{"formula": "Sr3In2O6", "sg": "I4/mmm", "xc": "LAK", "remark": "doubtful: it includes the strain energy of another functional's geometry", "formation enthalpy [eV per atom]": -2.5}
{"formula": "IrCo₆Pt₅", "sg": "Cmmm", "xc": "r²SCAN+rVV10", "remark": "doubtful: it includes the strain energy of another functional's geometry", "formation enthalpy [eV per atom]": -0.1}
{"formula": "Fe5Al3", "sg": "Immm", "xc": "PET-OMat-S (machine-learned potential)", "formation enthalpy [eV per atom]": -0.2}
{"formula": "UCo₂Ni₂In", "sg": "Pm", "xc": "HSE", "remark": "doubtful: it includes the strain energy of another functional's geometry", "formation enthalpy [eV per atom]": 0.1}
{"formula": "KIrS2", "sg": "P-3m1", "xc": "GAM", "formation enthalpy [eV per atom]": -0.5}
{"formula": "Pb₂SnZnS₄", "sg": "Pm", "xc": "DFT-LDA", "remark": "doubtful: it includes the strain energy of another functional's geometry", "formation enthalpy [eV per atom]": -0.5}
{"formula": "Hf₂TaWS₈", "sg": "P3m1", "xc": "r²SCAN+rVV10", "formation enthalpy [eV per atom]": -1.4}
{"formula": "Rb₂AgBr₇", "sg": "I4/mmm", "xc": "WC", "remark": "doubtful: it includes the strain energy of another functional's geometry", "formation enthalpy [eV per atom]": -0.9}